Calculated properties

CuGa3P2Se2 (P-4m2) by HSE06 + spin-orbit coupling => undoped conductivity over relaxation time (900 K) 0.00048 ×10¹⁸ per Ω m s
chalcopyrite MgSnSb₂ by r2SCAN + spin-orbit coupling (remark: The undoped crystal's own electrons and holes change the coefficient by 10 μV/K or more up to 10¹⁹ per cm³ at 900 K, and the second set's often at heavier doping and lower temperature too. Those values hang on the gap, and on giving electrons and holes the same relaxation time. r2SCAN usually makes a gap too narrow. HSE06 gives these bands a gap of 0.85 eV) => undoped conductivity over relaxation time (600 K) 0.0059 ×10¹⁸ per Ω m s, undoped conductivity over relaxation time (900 K) 0.11 ×10¹⁸ per Ω m s